Calculated properties

When BiGaAlSe4 (space group P4/nnc) is calculated with r²SCAN+rVV10, the Bi 6s electron count per atom (filled states) is 2.0, the occupied Bi 6s band center relative to the valence band maximum is -9.74 eV, the Bi 6p electron count per atom (filled states) is 2.5, the occupied Bi 6p band center relative to the valence band maximum is -2.31 eV, the Ga 4s electron count per atom (filled states) is 1.0 and the occupied Ga 4s band center relative to the valence band maximum is -6.74 eV.